orthorhombic CuZn3Ga (space group Cmcm, #63) was studied in r2SCAN, where its unsigned quadrupole coupling constant (QCC) of Ga equals 26.1 MHz and its highest Ga NQR frequency equals 14.0 MHz.
monoclinic EuGeBr4 (space group C2, #5) was studied in r2SCAN+rVV10, where its unsigned quadrupole coupling constant (QCC) of Ge equals 14.6 MHz and its highest Ge NQR frequency equals 2.23 MHz.
Within r2SCAN, trigonal Mg6Pd2Zn (space group P-3m1, #164) is found to have an unsigned quadrupole coupling constant (QCC) of Zn of 2.46 MHz and a highest Zn NQR frequency of 0.737 MHz.
rhombohedral CaCo12B6 (space group R-3m, #166) was studied in r2SCAN, where its unsigned quadrupole coupling constant (QCC) of B equals 0.716 MHz and its highest B NQR frequency equals 0.377 MHz.
Within r2SCAN, tetragonal SrNiOS (space group P4/nmm, #129) is found to have an unsigned quadrupole coupling constant (QCC) of Ni of 20.3 MHz, a highest Ni NQR frequency of 10.2 MHz, an EFG Vzz (O) of -2.05 ×10²¹ V/m², a quadrupole asymmetry parameter for oxygen of 0.30, an unsigned quadrupole coupling constant (QCC) of O of 1.27 MHz and a highest O NQR frequency of 0.375 MHz.
trigonal Sr3Ti2NbO9 (space group P-3m1, #164) was studied in r2SCAN+U, where its unsigned quadrupole coupling constant (QCC) of Nb equals 2.47 MHz and its highest Nb NQR frequency equals 0.412 MHz.
Within r2SCAN, tetragonal TaNb5Sb2 (space group P-4m2, #115) is found to have an unsigned quadrupole coupling constant (QCC) of Sb of 12.0 MHz and a highest Sb NQR frequency of 3.24 MHz.
Within r2SCAN, tetragonal LaCoIn5 (space group P4/mmm, #123) is found to have an unsigned quadrupole coupling constant (QCC) of Co of 5.18 MHz and a highest Co NQR frequency of 1.11 MHz.
Cs2Zn(SO4)2·6H2O Tutton's salt was studied in r2SCAN, where its unsigned quadrupole coupling constant (QCC) of Zn equals 8.42 MHz, its highest Zn NQR frequency equals 2.35 MHz, its EFG Vzz (S) equals -0.64 ×10²¹ V/m², its quadrupole asymmetry parameter for sulfur equals 0.88, its unsigned quadrupole coupling constant (QCC) of S equals 1.07 MHz and its highest S NQR frequency equals 0.601 MHz.
rhombohedral BaCuZn2 (space group R3m, #160) was studied in r2SCAN, where its unsigned quadrupole coupling constant (QCC) of Cu equals 31.6 MHz and its highest Cu NQR frequency equals 15.8 MHz.
Within r2SCAN+rVV10, tetragonal Tl2SnGeI6 (space group P4mm, #99) is found to have an unsigned quadrupole coupling constant (QCC) of Ge of 25.1 MHz and a highest Ge NQR frequency of 4.18 MHz.
monoclinic SrCuMnSe3 (space group P21/m, #11) was studied in r2SCAN, where its unsigned quadrupole coupling constant (QCC) of Cu equals 9.29 MHz, its highest Cu NQR frequency equals 5.06 MHz, its EFG Vzz (Mn) equals 0.68 ×10²¹ V/m², its quadrupole asymmetry parameter for manganese equals 0.81, its unsigned quadrupole coupling constant (QCC) of Mn equals 5.44 MHz and its highest Mn NQR frequency equals 1.48 MHz.
Within r2SCAN, rhombohedral BOYS (Sr3Y(BO3)3) (space group R-3, #148) is found to have an unsigned quadrupole coupling constant (QCC) of B of 2.65 MHz and a highest B NQR frequency of 1.33 MHz.
tetragonal Sr2CoRu3Si4 (space group P-4m2, #115) was studied in r2SCAN, where its unsigned quadrupole coupling constant (QCC) of Co equals 34.3 MHz and its highest Co NQR frequency equals 7.36 MHz.
orthorhombic Li2GeSeS2 (space group Cmc21, #36) was studied in r2SCAN, where its unsigned quadrupole coupling constant (QCC) of Ge equals 42.7 MHz, its highest Ge NQR frequency equals 6.75 MHz, its EFG Vzz (Se) equals -37.3 ×10²¹ V/m², its quadrupole asymmetry parameter for selenium equals 0.62, its EFG Vzz (S) equals 17.0 ×10²¹ V/m² and its quadrupole asymmetry parameter for sulfur equals 0.03.
rhombohedral ZrTa(PO4)3 (space group R3c, #161) was studied in r2SCAN, where its unsigned quadrupole coupling constant (QCC) of Ta equals 4.46 MHz, its highest Ta NQR frequency equals 0.955 MHz, its EFG Vzz (P) equals -2.29 ×10²¹ V/m² and its quadrupole asymmetry parameter for phosphorus equals 0.37.